Simulation summary

With DFT (LDA), we obtain for CuAu-ordered Ga2PAs (P-4m2) a volume of 20.8 Å³/atom. With RPBE, we obtain for ordered Ge0.25Si0.75 (R3m, rhombohedral) ((0001)-plane biaxial strain: -2.4%) a calculated smallest direct gap of 1.447 eV. With CHGNet 0.3.0 (machine-learned potential), we obtain for Mn3OF5 (P-1, triclinic) ((001)-plane biaxial strain: +1.5%) (remark: not the ground state) an energy relative to the unstrained cell of 1.588 meV/atom and a mean in-plane stress, positive in tension of 1.306 GPa. Calculations on ordered Hf0.6Zr0.4S2 (P-3m1, trigonal) with vdW-DF yield a mean electron mass of 0.70 m_e.